Compound  Symmetry  Theory  Unscreened Drude plasma energy [eV]  Lowest bulk plasmon energy [eV]  Absorptance averaged over the solar spectrum in the opaque limit [%]  VLT (10 nm film) [%]  Hyperbolic window width [eV]  ⟨ε2^inter⟩ (800–2500 nm)
Mg6PdSb2  P-62m  DFT (r2SCAN)  4.00  13.42  47  25  0.00  20